First-principles data

We ran r²SCANh on BaCo2O5Sr (space group No. 47) and found that its net magnetic moment μ is 0.0 μ_B/atom.